Computed values

BeCdSSe in P3m1, no. 156 by MACE-MPA-0 (machine-learned potential) -> c44 24.53 GPa, ν_VRH 0.325, longitudinal acoustic velocity (polycrystalline average) 4.431 km s⁻¹, transverse elastic wave velocity in the polycrystal 2.255 km s⁻¹, θ_D from elastic constants 270.7 K
Si3C in R3m, no. 160, pressure: 7.5 GPa by HSE06 -> calculated E_g 0.00 eV
WRh5Al4 in P4/mmm, no. 123 by PBEsol -> heat of formation -0.89 eV/atom
Ag2AsOF5 in Imm2, no. 44 by SevenNet-l3i5 (machine-learned potential) -> heat of formation -1.51 eV/atom
Ga7PAs4Sb2 in R3m by PET-MAD-S 1.6 (machine-learned potential) -> heat of formation -0.36 eV/atom
AgNCO in Cmcm, +1% biaxial strain in the (100) plane by r2SCAN+D3(BJ) (remark: without LO-TO splitting) -> top zone-centre optical mode 2182 cm^-1
spinel nickel germanate by PBEsol+U -> calculated E_g 2.40 eV
MgCu2SiS2Te2 in C2, no. 5 by PBEsol (remark: doubtful) -> static dielectric constant 11.4